First-principles data

crystal  case  method  remark  result
SiO$_{2}$ (amorphous, 4.1 surface OH per nm²)  C atom (in a molecule with no bond to the surface; bonded to H and 2 C; one of 4 alike) of intact adsorbed benzotriazole, coverage 0.69 per nm²  HSE06 ΔSCF on r²SCAN+rVV10 geometries  its lab check passed, but had no case like this; one small patch, and a learned potential made the glass; the surface is metastable, as it has a lower form  C 1s core ionization energy (relative to the vacuum level of the surface with no adsorbate, calibrated using one experimental peak) 290.09 eV
gas-phase reaction Hf(N(CH3)2)4 + SiH3NHSiH3 → Hf(N(SiH3)2)(N(CH3)2)3 + HN(CH3)2  second reactant: a molecular model of an imide bridge; surface modeled: silicon nitride  PBE0-D3(BJ)//ωB97X-D3(BJ)  not checked against measurements  H(products) − H(reactants) at 298 K -33.5 kJ mol⁻¹